TiS2 [No. 166], at 4 GPa
functional: r²SCAN+D3(BJ)
density of states within about 0.2 eV of the Fermi level: 0.119 states/eV per atom

Au5PbGe [No. 123]
functional: GGA-PBEsol
bulk modulus: 111 GPa